First-principles data

formula, symmetry, system, functional, remark, solution energy referenced to the solute's elemental chemical potential [eV]
epsilon-TaN, "P-62m, #189", dilute zirconium replacing tantalum, r2SCAN, with a chemical potential of -1.69 eV for the replaced atom, -3.06
khatyrkite (CuAl2), -, single gallium impurity atom, r2SCAN, it replaces Al; with a chemical potential of 0.0 eV for the replaced atom, 0.24